Calculated properties

crystal	case	theory	remark	result
clean (110) surface of tungsten	reaction [C4H9S]* + AlMe2(OiPr) → Me* + [C4H9S]AlMe(OiPr) (AlMe2(OiPr) = isopropoxodimethylaluminium) at a full inhibitor layer of butanethiol (bound by BuSH → C4H9S* + ½ H2; 6.1 per nm²), less one molecule per cell,, 10 Pa gas pressure, 1.48 nm² cell	transition-state theory on r2SCAN+rVV10	not checked against measurements; from a constrained structure, not a true saddle; the reference layer relaxed to a lower form; with estimated vibrations	log10 of the net rate per site in s⁻¹, ignoring competing reactions (150 °C) -15.1; log10 of the net rate per site in s⁻¹, ignoring competing reactions (250 °C) -11.3; log10 of the net rate per site in s⁻¹, ignoring competing reactions (350 °C) -8.7
clean (0001) surface of ruthenium	reaction HfCp(NMe2)3 → Hf(C5H5)(NMe2)2* + NMe2* (HfCp(NMe2)3 = (cyclopentadienyl)tris(dimethylamido)hafnium) at a full inhibitor layer of octylphosphonic acid (bound by OctPO3H2 → PC8H18O3* + ½ H2; 5.7 per nm²), 10 Pa gas pressure, 1.57 nm² cell	transition-state theory on r2SCAN+rVV10	not checked against measurements; a surface atom is drawn up, over an unknown barrier; from a constrained structure, not a true saddle; the final products' energy is unknown; with estimated vibrations	log10 of the net rate per site in s⁻¹, ignoring competing reactions (150 °C) -125.5; log10 of the net rate per site in s⁻¹, ignoring competing reactions (250 °C) -102.9; log10 of the net rate per site in s⁻¹, ignoring competing reactions (350 °C) -87.4
clean (111) surface of copper	reaction HfCp(NMe2)3 → Hf(C5H5)(NMe2)2* + NMe2* (HfCp(NMe2)3 = (cyclopentadienyl)tris(dimethylamido)hafnium) at a full inhibitor layer of thiophene (bound by thiophene → C4H3S* + ½ H2; 4.7 per nm²), less one molecule per cell,, 10 Pa gas pressure, 1.48 nm² cell	transition-state theory on r2SCAN+rVV10	not checked against measurements; a surface atom is drawn up, over an unknown barrier; an unconfirmed saddle; the inhibitors move aside, over an unknown barrier; the product can fall back, so it assumes a further step that takes 1 s; with estimated vibrations	log10 of the net rate per site in s⁻¹, ignoring competing reactions (150 °C) -30.3; log10 of the net rate per site in s⁻¹, ignoring competing reactions (250 °C) -27.8; log10 of the net rate per site in s⁻¹, ignoring competing reactions (350 °C) -26.1
amorphous HfO2 with 6.7 OH per nm²	reaction MoCl5 → MoCl4* + Cl* at a full inhibitor layer of acetylacetone (enol) (bound by Hacac + OH* → C5H7O2* + H2O; 3.3 per nm²), less one molecule per cell,, 1.19 nm² cell, gas at 10 Pa	transition-state theory on HSE06-D3(BJ)//r2SCAN+rVV10	not checked against measurements; from a constrained structure, not a true saddle; its electronic state is in doubt; one patch of a glass that a learned potential made; other bonds change too; the inhibitors move aside, over an unknown barrier; the product can fall back, so it assumes a further step that takes 1 s; the top may be a constrained point on the way into the layer; with estimated vibrations	log10 of the net rate per site in s⁻¹, ignoring competing reactions (250 °C) 4.0; log10 of the net rate per site in s⁻¹, ignoring competing reactions (400 °C) 1.7
amorphous SiO2 surface bearing 4.1 OH groups per nm²	reaction O-[C3H9Si]* + Ni(dmap)2 → O-Ni(dmap)* + [C3H9Si]dmap (Ni(dmap)2 = bis(1-dimethylamino-2-propoxo)nickel) at a full inhibitor layer of (dimethylamino)trimethylsilane (bound by SiMe3(NMe2) + H* → SiC3H9* + C2H7N; 2.8 per nm²), less one molecule per cell,, 10 Pa gas pressure, 1.45 nm² cell	transition-state theory on ωB97M-V//r2SCAN+rVV10	not checked against measurements; its electronic state is in doubt; one patch of a glass that a learned potential made; the slab has a lower form; with estimated vibrations	log10 of the net rate per site in s⁻¹, ignoring competing reactions (150 °C) -25.6; log10 of the net rate per site in s⁻¹, ignoring competing reactions (250 °C) -21.7; log10 of the net rate per site in s⁻¹, ignoring competing reactions (350 °C) -19.1
bare TiN(100)	reaction [CH3O]* + Ru(PhEt)(Et-chd) → [CH3O]Ru(PhEt)* + Et-chd (Ru(PhEt)(Et-chd) = (1-ethyl-1,4-cyclohexadiene)(ethylbenzene)ruthenium) at a full inhibitor layer of trimethoxy(propyl)silane (bound by Si(nPr)(OMe)3 → SiC5H13O2* + CH3O*; 1.7 per nm²), less one molecule per cell,, 1.78 nm² cell, gas at 10 Pa	transition-state theory on rev-vdW-DF2//r2SCAN+rVV10	not checked against measurements; a spectator ligand has slipped on or left its metal; from a constrained structure, not a true saddle; the separated products may be too high; with estimated vibrations	log10 of the net rate per site in s⁻¹, ignoring competing reactions (350 °C) -18.1